r²SCAN run on a-SiLaOxNy (Si:La = 91:9, O:N = 94:6) (remark: a learned potential made the glass) finished: energy of formation (E_form) = -2.834 eV atom⁻¹
r2SCAN+D3 run on a-Ge0.28Sb0.17S0.55 (remark: a learned potential made the glass) finished: energy of formation (E_form) = -0.202 eV atom⁻¹
r2SCAN+D3 run on a-Ge0.23As0.34Se0.236S0.194 (remark: a learned potential made the glass) finished: energy of formation (E_form) = -0.073 eV atom⁻¹
r²SCAN run on a-Mg0.36Si0.32Al0.22Ti0.1O1.53 (remark: a learned potential made the glass) finished: energy of formation (E_form) = -2.992 eV atom⁻¹
r²SCAN run on a-SiMgOxNy (Si:Mg = 64:36, O:N = 88:12) (remark: a learned potential made the glass) finished: energy of formation (E_form) = -2.650 eV atom⁻¹
r²SCAN run on a-Si0.87Al0.13O1.935 (remark: a learned potential made the glass) finished: energy of formation (E_form) = -2.920 eV atom⁻¹
r2SCAN+D3 run on amorphous Ge13Ga8Se52.1S26.9 (remark: a learned potential made the glass) finished: energy of formation (E_form) = -0.164 eV atom⁻¹
r2SCAN+D3 run on a-Ge0.12As0.14Sb0.25Te0.191S0.299 (remark: a learned potential made the glass) finished: energy of formation (E_form) = -0.078 eV atom⁻¹
r²SCAN run on amorphous Si73Al21La6 oxynitride with 35% N (remark: a learned potential made the glass) finished: energy of formation (E_form) = -2.274 eV atom⁻¹
r²SCAN run on a-SiSrOxNy (Si:Sr = 69:31, O:N = 69:31) (remark: a learned potential made the glass) finished: energy of formation (E_form) = -2.435 eV atom⁻¹
r²SCAN run on a-Si0.64Y0.36O1.82 (remark: a learned potential made the glass) finished: energy of formation (E_form) = -3.218 eV atom⁻¹
r2SCAN+D3 run on a-Ga0.12Si0.13Sb0.07Se0.68 (remark: a learned potential made the glass) finished: energy of formation (E_form) = -0.351 eV atom⁻¹
r²SCAN run on amorphous Si68Mg32 oxynitride with 18% N (remark: a learned potential made the glass) finished: energy of formation (E_form) = -2.539 eV atom⁻¹
r²SCAN run on amorphous Si89Mg11 oxide (remark: a learned potential made the glass) finished: energy of formation (E_form) = -2.893 eV atom⁻¹
r²SCAN run on a-Y0.44Si0.34Al0.22O1.67 (remark: a learned potential made the glass) finished: energy of formation (E_form) = -3.365 eV atom⁻¹
r²SCAN run on a-SiYTiScOxNy (Si:Y:Ti:Sc = 42:41:9:8, O:N = 77:23) (remark: a learned potential made the glass) finished: energy of formation (E_form) = -2.913 eV atom⁻¹
r²SCAN run on amorphous Si45Al38Sc17 oxynitride with 35% N (remark: a learned potential made the glass) finished: energy of formation (E_form) = -2.396 eV atom⁻¹
r²SCAN run on a-SiTaOxNy (Si:Ta = 65:35, O:N = 77:23) (remark: a learned potential made the glass) finished: energy of formation (E_form) = -2.400 eV atom⁻¹
r²SCAN run on a-Si0.44Sr0.44Al0.12O1.5 (remark: a learned potential made the glass) finished: energy of formation (E_form) = -3.159 eV atom⁻¹
r²SCAN run on amorphous Si81La19 oxynitride with 18% N (remark: a learned potential made the glass) finished: energy of formation (E_form) = -2.685 eV atom⁻¹
r²SCAN run on a-Mg0.46Si0.44Ti0.1O1.54 (remark: a learned potential made the glass) finished: energy of formation (E_form) = -2.954 eV atom⁻¹
r2SCAN+D3 run on amorphous Ge29Sb9S62 (remark: a learned potential made the glass) finished: energy of formation (E_form) = -0.260 eV atom⁻¹
r²SCAN run on a-SiMgOxNy (Si:Mg = 70:30, O:N = 76:24) (remark: a learned potential made the glass) finished: energy of formation (E_form) = -2.403 eV atom⁻¹
r²SCAN run on a-Si0.53Sr0.4Sc0.07O1.565 (remark: a learned potential made the glass) finished: energy of formation (E_form) = -3.165 eV atom⁻¹
r²SCAN run on a-Si0.69Y0.31O1.845 (remark: a learned potential made the glass) finished: energy of formation (E_form) = -3.164 eV atom⁻¹
r²SCAN run on a-SiTaLaOxNy (Si:Ta:La = 36:35:29, O:N = 77:23) (remark: a learned potential made the glass) finished: energy of formation (E_form) = -2.701 eV atom⁻¹
r²SCAN run on a-SiYOxNy (Si:Y = 66:34, O:N = 60:40) (remark: a learned potential made the glass) finished: energy of formation (E_form) = -2.438 eV atom⁻¹
r²SCAN run on a-AlSiOxNy (Al:Si = 65:35, O:N = 76:24) (remark: a learned potential made the glass) finished: energy of formation (E_form) = -2.532 eV atom⁻¹
r2SCAN+D3 run on a-Si0.17As0.11Te0.72 (remark: a learned potential made the glass) finished: energy of formation (E_form) = 0.062 eV atom⁻¹
r²SCAN run on a-Si0.37Sr0.35Al0.19Ti0.09O1.555 (remark: a learned potential made the glass) finished: energy of formation (E_form) = -3.160 eV atom⁻¹
r2SCAN+D3 run on a-As0.39Te0.61 (remark: a learned potential made the glass) finished: energy of formation (E_form) = 0.113 eV atom⁻¹
r²SCAN run on a-Si0.67Ta0.26Sc0.07O2.095 (remark: a learned potential made the glass) finished: energy of formation (E_form) = -2.950 eV atom⁻¹